First-principles data

Within DFT (PBEsol), Pb2HfZrO6 (P4/mmm) (on the lattice of Pb2HfTiO6) is found to have a mean electron effective mass of 0.25 m_e. NbTi4N5 (I4/mmm, no. 139) was studied in SevenNet-0 (machine-learned potential), where its volume equals 9.9 Å³/atom. Within HSE06 hybrid DFT, ordered Rb0.5Na2.5As (Immm, no. 71) is found to have a formation energy of -0.43 eV/atom. Ru2CuAl6 (C2/m, no. 12) (+2.4% uniaxial deformation along [100]) was studied in r2SCAN meta-GGA, where its density of states within about 0.2 eV of the Fermi level equals 0.196 states/eV per atom, its energy relative to the unstrained cell equals 4.664 meV/atom and its uniaxial stress, positive in tension equals 4.423 GPa. La2FeCoO6 (R-3, no. 148) (-0.75% uniaxial deformation along [0001]) was studied in r2SCAN meta-GGA, where its volume equals 11.4 Å³/atom. tetragonal scheelite bismuth vanadate (-3% uniaxial deformation along [001]) was studied in r2SCAN meta-GGA, where its mean electron effective mass equals 1.14 m_e. Sc6SnTe4S (C2/m, no. 12) (in the Sc6GeTe4S lattice) was studied in OFR2, where its density of states within about 0.4 eV of the Fermi level equals 0.523 states/eV per atom. Within DFT (PBEsol), Zr2CdN (Cmcm, no. 63) is found to have a bulk modulus of 137 GPa. Within DFT-LDA, BaInVF6 (P3m1, no. 156) (uud state) is found to have a net magnetic moment of 0.07 μB/atom. Within r2SCAN meta-GGA, NiPbBr6 (R-3) is found to have a volume of 28.7 Å³/atom. Cu2ZnGa2S5 (Cm, no. 8) ((010) in-plane biaxial strain of +2.4%) was studied in DFT (PBEsol), where its hole mass (harmonic mean over directions) equals 0.713 m_e, its energy relative to the unstrained cell equals 9.814 meV/atom and its mean in-plane stress, positive in tension equals 3.591 GPa. Within PBEsol0, C16H4Cl4N4 (P-1, no. 2) ((010) in-plane biaxial strain of +0.5%) is found to have a calculated band gap of 2.92 eV. Within HSE12, C6F4I2 (P21/c, no. 14) (P = 2 GPa) is found to have a calculated band gap of 4.41 eV. HfNiGe (P4/nmm, no. 129) was studied in r2SCAN meta-GGA, where its density equals 11.19 g/cm³, its mean distance to the nearest neighbour equals 2.541 Å, its lattice constant a equals 3.806 Å, its lattice constant c equals 6.344 Å and its mean distance from the Hf site to its 13 nearest neighbours equals 2.996 Å. Within r2SCAN meta-GGA, Al2SbAsS6Se2 (P1) (remark: doubtful) is found to have a hole mass (harmonic mean over directions) of 1.507 m_e. PdNiGe2 (P21/m, no. 11) was studied in HSE06 hybrid DFT, where its calculated band gap equals 0.00 eV.